DFT results

Calculations on the reaction Mo(CH2CHCH2)Cp(CO)2* + H* → Mo(CH2CHCH2)(CO)2* + CpH* on Mo(110) with r2SCAN+rVV10//rev-vdW-DF2 (remark: the same calculation in rev-vdW-DF2 missed its lab check; only an estimate, as no saddle converged) yield an activation barrier from the separately adsorbed reactants of 3.11 eV.

With transition-state theory on ωB97M-V//r2SCAN+rVV10, we obtain for the reaction SiH4(g) + H* → SiH3* + H2(g) (exchange with a surface group; the molecule's Si atom gives one of its own H atoms to the leaving group, and takes the surface's) at a surface Si atom on H-covered Si(001)-2×1 (2.36 nm² cell) (remark: not checked against measurements) a log10 of the rate of crossing the barrier in s⁻¹ (from the gas at 1 Torr, per free site, 400 °C) of -11.9, a log10 of the rate of crossing the barrier in s⁻¹ (from the gas at 1 Torr, per free site, 600 °C) of -7.8, a log10 of the rate of crossing the barrier in s⁻¹ (from the gas at 1 Torr, per free site, 800 °C) of -5.2, a log10 of the rate of crossing the barrier in s⁻¹ (from the gas at 1 Torr, per free site, 1000 °C) of -3.4, a log10 of the rate constant of crossing the barrier in s⁻¹ (from the adsorbed state, 400 °C) of -4.8 and a log10 of the rate constant of crossing the barrier in s⁻¹ (from the adsorbed state, 600 °C) of -0.5.